First-principles data

Sr4CdInSn2 in Pmm2 by r2SCAN -> cell volume per atom 36 Å³/atom